DFT results

the reaction AlCl3* → AlCl2* + Cl* on Al-terminated Al3Ti(110) was studied in optB88-vdW//rev-vdW-DF2 (remark: the same calculation in rev-vdW-DF2 missed its lab check), where its barrier height from the adsorbed reactant to the transition state equals 0.26 eV and its transition-state energy relative to the gas-phase reactant equals -1.79 eV.
the reaction CHCHO* → HCO* + CH* on Ru(10-11) was studied in r2SCAN+rVV10//rev-vdW-DF2 (remark: the same calculation in rev-vdW-DF2 missed its lab check), where its barrier height from the adsorbed reactant to the transition state equals 0.72 eV.
the surface dissociation step CH2NH2* + * → CH2NH* + H* on Al/Rh-terminated RhAl(110) was studied in rev-vdW-DF2 (remark: this method missed its lab check), where its barrier height from the adsorbed reactant to the transition state equals 0.97 eV.
the reaction Ni(tmeda)Cl2* → Ni(CH3N(CH3)CH2CHN(CH3)CH3)Cl2* + H* on Al/Ni-terminated NiAl(110) precovered with 12.2 Al per nm² (1.64 nm² cell, tmeda: tetramethylethylenediamine) was studied in optB88-vdW//rev-vdW-DF2 (remark: the same calculation in rev-vdW-DF2 missed its lab check on clean surfaces' barriers; an adsorbed state may be short-lived; it may split as it lands; the surface itself rearranges; only an estimate, as no saddle converged), where its barrier height from the adsorbed reactant to the transition state equals 0.95 eV.
Within optB88-vdW//rev-vdW-DF2, the reaction OH* → H* + O* on Si-terminated ZrSi2(021) (axes c < a < b) (remark: the same calculation in rev-vdW-DF2 missed its lab check) is found to have a barrier height from the adsorbed reactant to the transition state of 1.03 eV.
the reaction Ir(cod)* → Ir(cyclo[CCH2CH2CHCHCH2CH2CH])* + H* on Ir(211) (cod: 1,5-cyclooctadiene) was studied in rev-vdW-DF2 (remark: this method missed its lab check), where its barrier height from the adsorbed reactant to the transition state equals 0.16 eV.
the reaction SiH2F2* → SiHF2* + H* on W(110) was studied in r2SCAN+rVV10//rev-vdW-DF2 (remark: the same calculation in rev-vdW-DF2 missed its lab check; it probably has a faster way to split), where its barrier height from the adsorbed reactant to the transition state equals 0.04 eV and its transition-state energy relative to the gas-phase reactant equals -2.68 eV.
Within RPBE//rev-vdW-DF2, the bond scission of adsorbed CHNH2 that gives NH2* and CH* on the Si-terminated (110) surface of Mo3Si is found to have a barrier height from the adsorbed reactant to the transition state of 0.90 eV.
Within optB88-vdW//rev-vdW-DF2, *MoO2Br2 → *MoOBr2 + *O on Mo(110) predosed with zinc to 14.3 atoms nm⁻² (supercell area of 1.12 nm²) (remark: the same calculation in rev-vdW-DF2 missed its lab check on clean surfaces' barriers; DFT didn't follow the whole path) is found to have a barrier height from the adsorbed reactant to the transition state of 1.16 eV, a transition-state energy relative to the gas-phase reactant of -0.29 eV and a coverage-induced shift of the transition-state energy from its clean-surface value, both relative to the gas phase of 4.74 eV.
the elementary step C2H2* → 2CH* on TiN(100) (N/Ti-terminated) was studied in r2SCAN+rVV10//rev-vdW-DF2 (remark: the same calculation in rev-vdW-DF2 missed its lab check), where its barrier height from the adsorbed reactant to the transition state equals 1.57 eV and its transition-state energy relative to the gas-phase reactant equals 0.70 eV.
TaCl5* → TaCl4* + Cl* on the N-terminated ε-TaN(10-11) surface was studied in r2SCAN+rVV10//rev-vdW-DF2 (remark: the same calculation in rev-vdW-DF2 missed its lab check; it probably has a faster way to split), where its barrier height from the adsorbed reactant to the transition state equals 0.02 eV and its transition-state energy relative to the gas-phase reactant equals -4.53 eV.
Within optB88-vdW//rev-vdW-DF2, the reaction H2* → 2 H* on Al-terminated Al3Ta(110) (remark: the same calculation in rev-vdW-DF2 missed its lab check) is found to have a barrier height from the adsorbed reactant to the transition state of 1.03 eV and a transition-state energy relative to the gas-phase reactant of 0.96 eV.
Within rev-vdW-DF2, the reaction Ti(N(CH3)2)2(C2H5)Cl* → Ti(N(CH3)2)2(C2H4)Cl* + H* on Al-terminated γ-TiAl(110) (remark: this method missed its lab check; further bonds break past the saddle) is found to have a barrier height from the adsorbed reactant to the transition state of 0.58 eV.
the reaction SiH3I* → SiH2I* + H* on Ru/Si-terminated CsCl-type RuSi(110) was studied in r2SCAN+rVV10//rev-vdW-DF2 (remark: the same calculation in rev-vdW-DF2 missed its lab check; a pose with a barely broken bond is lower; it probably has a faster way to split), where its barrier height from the adsorbed reactant to the transition state equals 0.39 eV.
Within r2SCAN+rVV10//rev-vdW-DF2, the reaction Rh(CH2CHCHCH2)(Cp)* → Rh(cyclo[CCHCHCHCH])(CH2CHCHCH2)* + H* on Rh(111) (remark: the same calculation in rev-vdW-DF2 missed its lab check; the slab's lower magnetic state isn't used) is found to have a barrier height from the adsorbed reactant to the transition state of 0.54 eV and a transition-state energy relative to the gas-phase reactant of -2.75 eV.
Within r2SCAN+rVV10//rev-vdW-DF2, H scission step AlH2(N(CH3)3)* → AlH(N(CH3)3)* + H* on the (0001) facet of Co (remark: the same calculation in rev-vdW-DF2 missed its lab check) is found to have a barrier height from the adsorbed reactant to the transition state of 0.08 eV.
CH2C(CH)CH2* dissociation into CH2CCH2* and CH* on the Al/Ir-terminated IrAl(110) surface was studied in rev-vdW-DF2 (remark: this method missed its lab check), where its barrier height from the adsorbed reactant to the transition state equals 0.63 eV.
Within optB88-vdW//rev-vdW-DF2, the surface dissociation step CH3C(CH3)NCCHN* + * → CH3C(CH2)NCCHN* + H* on Al/Co-terminated CoAl(110) (remark: the same calculation in rev-vdW-DF2 missed its lab check) is found to have a barrier height from the adsorbed reactant to the transition state of 0.94 eV.
Within r2SCAN+rVV10//rev-vdW-DF2, the reaction CoCp(CO)* → Co(Cp)* + CO* on Co/Si-terminated CoSi(100) (remark: the same calculation in rev-vdW-DF2 missed its lab check; the slab's lower magnetic state isn't used) is found to have a barrier height from the adsorbed reactant to the transition state of 0.31 eV.
the reaction Ni(dmap)2* → Ni(CH3N(CH3)CHCH(CH3)O)(dmap)* + H* on Ni/Si-terminated NiSi(111) (dmap: 1-dimethylamino-2-propoxide) was studied in RPBE//rev-vdW-DF2 (remark: the surface itself rearranges; DFT didn't follow the whole path), where its barrier height from the adsorbed reactant to the transition state equals 2.04 eV and its transition-state energy relative to the gas-phase reactant equals 1.64 eV.
Within RPBE//rev-vdW-DF2, cyclo[CCCHCHCH]* → CHCHCHCC* on the Al-terminated (100) slab of RuAl is found to have a barrier height from the adsorbed reactant to the transition state of 1.80 eV.
Within RPBE//rev-vdW-DF2, the reaction CH3C(CH2)NCCH2* → CH3C(CH2)N* + CH2C* on Si-terminated NiSi2(111) is found to have a barrier height from the adsorbed reactant to the transition state of 1.18 eV and a transition-state energy relative to the gas-phase reactant of 0.00 eV.
N2(ads) → 2 N(ads) on mixed-terminated (Co/Si) CoSi2(110) was studied in rev-vdW-DF2 (remark: this method missed its lab check; a much lower path may exist), where its barrier height from the adsorbed reactant to the transition state equals 1.84 eV and its transition-state energy relative to the gas-phase reactant equals 1.18 eV.
Within rev-vdW-DF2, the dissociation of cyclo[CH2CH2CH2CH2CH2CH2CH2CH]* into cyclo[CH2CH2CH2CH2CH2CH2CHCH]* and H* on the Si-terminated PtSi(011) surface (axes b < a < c) (remark: this method missed its lab check) is found to have a barrier height from the adsorbed reactant to the transition state of 1.19 eV.